Calculated properties

[MVS] Lu2ScAuO6 (P-1): theoretical band-gap energy = 2.39 eV
[hybrid DFT (HSE06)] 15R-SiC, +0.75% shear deformation between [11-20] and [1-100]: theoretical band-gap energy = 2.81 eV [measured: unstrained SiC (15R, R3m): band gap 3.02 eV (0 K)]
[hybrid DFT (HSE06)] Ta5C3As2 (R-3m), with the lattice vectors of Ta5C3P2: theoretical band-gap energy = 0.00 eV
[DFT (r2SCAN)] uranium bismuth nitride U2BiN2 (I4/mmm), +1.6% (001) biaxial strain: theoretical band-gap energy = 0.00 eV